compound	case	theory	remark	ΔE_rxn (separated reactants → separated products) [eV]
clean amorphous HfO2	reaction [C4H9S]* + Hf(NMe2)4 → NMe2* + [C4H9S]Hf(NMe2)3 (Hf(NMe2)4 = tetrakis(dimethylamido)hafnium) at a full inhibitor layer of butanethiol (bound by BuSH → C4H9S* + H*; 0.8 per nm²), cell footprint 1.19 nm²	ωB97M-V//r2SCAN+rVV10	not checked against measurements; one patch of a glass that a learned potential made	0.18